DFT results

Q: What does WC give for K5LiSbAs [R3m]?
A: The ΔHf is -0.5 eV per atom.

Task: estimate the rVV10 result for a sheet of YSiTe3 [P-31m] (1 layer).
Answer: ΔHf -0.6 eV per atom

Q: What does mBEEF give for the rubidium antimonide RbSb2 [C2/m] (remark: doubtful: it includes the strain energy of another functional's geometry)?
A: The ΔHf is -0.4 eV per atom.

Task: estimate the MACE-MPA-0 (machine-learned potential) result for ScIn2GaAl3N7 [Cm].
Answer: ΔHf -0.9 eV per atom

Q: What does TM give for intermetallic La4RhPd [P4/mcc] (remark: doubtful: it includes the strain energy of another functional's geometry)?
A: The ΔHf is -0.4 eV per atom.

Task: estimate the r2SCAN result for β′-MoO3 [P21/c] (remark: doubtful: it includes the strain energy of another functional's geometry).
Answer: ΔHf -2.1 eV per atom
As measured, MoO3 (Pnma) has a formation enthalpy of -712 kJ/mol, or -1.84 eV/atom (298 K).

Q: What does PET-OMat-S (machine-learned potential) give for intermetallic Mg3TiNi4 [P4/mmm]?
A: The ΔHf is -0.2 eV per atom.

Q: What does r²SCAN-L give for the cerium silver germanide CeAgGe [P63mc] (remark: doubtful: it includes the strain energy of another functional's geometry)?
A: The ΔHf is -0.6 eV per atom.

Q: What does HSE06 give for intermetallic Ni10InSn5 [Immm]?
A: The ΔHf is -0.2 eV per atom.

Task: estimate the rVV10 result for a sheet of SnGeSb4Te8 [Pm] (1 layer).
Answer: ΔHf -0.1 eV per atom

Q: What does r2SCAN give for Ta2Al3 [Fdd2]?
A: The ΔHf is -0.3 eV per atom.
Measurements on Ta2Al3 (phase not stated) find a formation enthalpy of -94.6 kJ/mol (298 K, Knudsen effusion mass spectrometry).

Q: What does PBEsol give for Ta2Au [Fmmm]?
A: The ΔHf is -0.1 eV per atom.

Q: What does MACE-MPA-0 (machine-learned potential) give for the scandium indium telluride ScInTe3 [Cmc21] (remark: doubtful: it includes the strain energy of another functional's geometry)?
A: The ΔHf is -0.8 eV per atom.

Q: What does LDA give for Cu4Hg2SnGeS8 [Amm2] (remark: doubtful: it includes the strain energy of another functional's geometry)?
A: The ΔHf is -0.4 eV per atom.

Task: estimate the PET-OMat-S (machine-learned potential) result for Hf2S3Se [P21/m] (remark: doubtful: it includes the strain energy of another functional's geometry).
Answer: ΔHf -1.5 eV per atom

Q: What does r2SCAN give for Ru2Cu3Pt5Al4 [Amm2]?
A: The ΔHf is -0.3 eV per atom.

Task: estimate the HSE06 result for the strontium calcium vanadium oxide Sr3Ca3V4O14 [Cmmm] (remark: doubtful: it includes the strain energy of another functional's geometry).
Answer: ΔHf -2.8 eV per atom

Task: estimate the HSE06 result for TaSiGe [P3112].
Answer: ΔHf -0.4 eV per atom

Q: What does SevenNet-0 (machine-learned potential) give for HfZrTiTe3Se3 [Cm] (remark: doubtful: it includes the strain energy of another functional's geometry)?
A: The ΔHf is -1.0 eV per atom.

Q: What does PBEsol give for caesium bromide [P63/mmc]?
A: The ΔHf is -1.9 eV per atom.
Measurements on CsBr (Pm-3m) find a formation enthalpy of -395 kJ/mol (298 K).

Task: estimate the PET-OMat-S (machine-learned potential) result for Ru7Ge2Si5 [P4/mmm].
Answer: ΔHf -0.5 eV per atom

Q: What does r²SCAN+D3(BJ)-ATM give for a nanosheet of TaSn2S4Se2 [C2/m] (layer count 1) (remark: doubtful: it includes the strain energy of another functional's geometry)?
A: The ΔHf is -0.6 eV per atom.

Task: estimate the r2SCAN result for Cs2CuBrCl6 [I4/mmm].
Answer: ΔHf -1.2 eV per atom

Q: What does PET-OMat-S (machine-learned potential) give for Nb2MoWPt2Al10 [Fmm2]?
A: The ΔHf is -0.4 eV per atom.

Q: What does PBEsol give for Ba2Pd6GeAs [R-3m]?
A: The ΔHf is -0.6 eV per atom.

Task: estimate the PET-OMat-S (machine-learned potential) result for Ta3Mo3C4 [P4mm].
Answer: ΔHf -0.3 eV per atom

Q: What does LDA give for TiCu8 [I4/mmm] (remark: doubtful: it includes the strain energy of another functional's geometry)?
A: The ΔHf is 0.0 eV per atom.

Q: What does MACE-MPA-0 (machine-learned potential) give for Zr2VCN2 [Imm2]?
A: The ΔHf is -1.2 eV per atom.

Q: What does PBEsol give for K2CdSiTe4 [I-42m]?
A: The ΔHf is -0.6 eV per atom.

Task: estimate the AM05 result for intermetallic La2GaAl7 [P-4m2].
Answer: ΔHf -0.3 eV per atom

Q: What does optB88-vdW give for the tantalum chromium phosphide TaCrP [P-62m]?
A: The ΔHf is -0.6 eV per atom.

Q: What does r²SCAN+rVV10 give for the yttrium scandium aluminum nitride Y2Sc2AlN5 [C2/m]?
A: The ΔHf is -1.9 eV per atom.